Calculated properties

LiAu14Zn10In3 (P63/mmc) by DFT-r2SCAN => net moment 0.00 μB per atom
β-dimolybdenum nitride, (105) surface by DFT-r2SCAN => surface energy 2.42 J/m²
praseodymium hexaboride (Pm-3m) by DFT-r2SCAN => shear modulus 126 GPa, Young's modulus 306 GPa
Na8Mg9Al6SiP16 (P1) by DFT-r2SCAN => volume 20.8 Å³ per atom
Li2AgMn2SiTe6 (C2) by the study of a magnetic slab (r2SCAN) => calculated gap in the insulating spin channel at the face 1.58 eV
bismuth(III) selenide (P-3c1) by rev-vdW-DF2 => density 7.13 g/cm³, energy above competing phases 16 meV/atom [observed: Bi2Se3 (tetradymite, R-3m): density 7.51 g/cm³]
Ti2CoAl2Si (Cmcm) by DFT-r2SCAN => energy of formation -0.55 eV per atom
LaYO2F2 (R3m) by DFT-HSE06 => calculated band gap 6.15 eV
Zr36Al17SiC18 (P-6m2) by DFT-r2SCAN => energy of formation -0.75 eV per atom
copper chromate (Cmcm) by r2SCAN+rVV10 => largest atomic moment 0.68 μB, magnetisation 0.00 T, lead of parallel spins over the best other order -6 meV per magnetic atom
Mg10ZnO10(OH)F (R3m), (0001) surface, against: CdTe by band alignment (HSE06, as a correction to r2SCAN+rVV10) (remark: from the mean of two unlike faces) => barrier for electrons from CdTe by HSE06 at the most stable face 0.37 eV, barrier for holes from CdTe by HSE06 at the most stable face 2.49 eV, limiting barrier from CdTe by HSE06 0.37 eV
Cs2NaGdHF5 (Amm2) by r2SCAN+U, at the ground state's structure => estimated depth of Ce³⁺'s 5d level below the conduction band 1.20 eV
KNd2Co2Si2 (I4/mmm) by r2SCAN+rVV10 => shear modulus 18 GPa, Young's modulus 43 GPa
Ta2Nb5B4C4 (Immm) by DFT-r2SCAN => shear modulus 202 GPa, Young's modulus 494 GPa
Cd3InSbTe3 (R3m) by r2SCAN+rVV10 => energy of formation -0.39 eV per atom
KTlMgSnO4 (R3c) by DFT-r2SCAN => energy of formation -1.80 eV per atom
pyrochlore Y2Hf2O7 (Fd-3m) by DFT-HSE06 => calculated band gap 4.80 eV
La11Rh4In9 (Cmmm), (130) surface by DFT-r2SCAN => surface energy 0.98 J/m²
K2BaGaTaN4 (Pnna) by DFT-PBEsol => net moment 0.00 μB per atom
LaNb3O9 (Pnma) by DFT-HSE06 => calculated band gap 3.59 eV [observed: LaNb3O9 (perovskite): band gap 3.22 eV]
AgScSi2O6 (C2/c), neutral O vacancy (V_O), O-rich by DFT-HSE06 => defect formation energy 5.17 eV
Eu4Hf13N21 (C2/m), neutral N vacancy (V_N), N-rich by DFT-r2SCAN => defect formation energy 0.76 eV
AcSCl (F-43m) by r2SCAN+rVV10 => bulk modulus 61 GPa
Y7CmSi8O28 (P1) by DFT-r2SCAN => shear modulus 61 GPa, Young's modulus 156 GPa
Tl10Sr12O17 (C2/m) by DFT-HSE06 => volume 20.4 Å³ per atom
CuPN2 (I-42d) by DFT-r2SCAN => density 5.33 g/cm³, energy above competing phases 11 meV/atom, cohesive energy 4.48 eV/atom
NaNi2AlO6 (Pnma), (101) surface, no spin by r2SCAN+U+rVV10 (remark: may be polar) => surface energy 1.58 J/m²
ordered Mg1.5Cd0.5RhCuSb2 (Pm), (100) surface by DFT-r2SCAN (remark: on the RhCdSb side of (100), next to Rh) => barrier to splitting adsorbed H2 in r2SCAN 0.05 eV, transition-state energy for splitting H2 in r2SCAN -0.25 eV, energy of H2's fragments side by side in r2SCAN -0.42 eV
Sc3Ti3C5 (Cm) by DFT-r2SCAN => energy of formation -0.78 eV per atom
ordered CsTe0.5Se1.5 (P21/c) by r2SCAN+rVV10 => bulk modulus 12 GPa
vanadyl arsenate (Pnma) by DFT-HSE06 => calculated least direct gap 3.59 eV, calculated band gap with spin-orbit coupling 3.59 eV
silicon disulfide (I-42d), (110) surface by DFT-r2SCAN => surface energy 0.05 J/m²